Computed values

amorphous In-Zn mixed oxide with a molar In-to-Zn ratio of 2:1, In atom (neighbours O at 2.01, 2.12, 2.34, 2.46 and 2.57 Å; H at 1.73 Å; nearest metal Zn at 3.09 Å; 1.73 Å from the defect) at interstitial H (charge -1; as H on metal; nearest metals In at 1.7 Å, Zn at 1.8 Å, In at 2.1 Å, In at 3.3 Å and In at 3.4 Å) by r²SCAN (remark: not checked against measurements; a learned potential made the glass; usually not the lowest form at this charge; without the cell's charged background, about 0.2 eV higher per unit of positive charge; with the core hole its sign may differ) => initial-state chemical shift of the In 1s binding energy from its mean in the defect-free film 0.12 eV, ΔEB(In 1s, initial state) with respect to the same site in the defect-free cell -0.26 eV
amorphous InGaZnO₄ quenched at 270 K/ps, In atom (bonded to 5 O; to 6 O without the defect; 3.96 Å from the defect) at an O vacancy with one H 4.0 Å away (charge -1; as H on metal; the missing O was bonded to 2 In and 1 Ga; the metals nearest to the vacant site are Zn at 1.7 Å, In at 2.0 Å, In at 2.5 Å, Zn at 3.0 Å and Ga at 3.5 Å) by r²SCAN (remark: not checked against measurements; a learned potential made the glass; it may ionize in a larger cell; metals trap two of the electrons, and in HSE06 such forms are almost never as stable as charge +1; without the cell's charged background, about 0.2 eV higher per unit of positive charge; with the core hole its sign may differ) => initial-state chemical shift of the In 1s binding energy from its mean in the defect-free film 0.10 eV, ΔEB(In 1s, initial state) with respect to the same site in the defect-free cell -0.19 eV